{"formula": "ZnNiLa2", "sg": "Amm2, #38", "case": "+1.5% biaxial strain in the (001) plane", "xc": "GGA-PBEsol", "remark": "without LO-TO splitting", "maximum zone-center phonon frequency (no LO-TO splitting) [cm-1]": 173}
{"formula": "Y2InP", "sg": "C2/m", "xc": "GGA-PBEsol", "volume per atom [Å³ per atom]": 25.3}